Simulation summary

Q: What does r²SCAN+rVV10 give for NaSrAs3O9 (P-1)?
A: The formation energy is -1.83 eV/atom.

Task: estimate the r²SCAN+rVV10 result for NaBaBO3 (C2/m).
Answer: computed band gap 4.49 eV

Task: estimate the r2SCAN result for Ti3Sn intermetallic (Pm-3m).
Answer: computed band gap 0.00 eV

Q: What does r2SCAN give for the (112) surface of HfZn2Sn (P4/mmm)?
A: The surface energy is 1.14 J/m2.

Q: What does r²SCAN+rVV10 give for LuSb3O9 (P21/m)?
A: The formation energy is -2.03 eV/atom.

Task: estimate the LDA against the same mixture relaxed again result for Sb(SH)S (Pnma) (compare: mixture).
Answer: energy in LDA above the mixture of its competing phases -11 meV per atom

Q: What does r²SCAN0 give for Sc2TiO5 (scandium titanium oxide) (Cmc21)?
A: The computed least direct gap is 6.21 eV, the density is 3.68 g/cm³ and the energy above competing phases is -4 meV/atom.

Task: estimate the PBEsol+DMFT at 600 K with a fixed double counting result for La2Co3RuGe4 (lanthanum cobalt ruthenium germanide) (P-4m2).
Answer: magnetic ions' share of the states at the poorer edge of the gap by DMFT, taken as 0 if there is no gap or a wide band sets it 0.00 %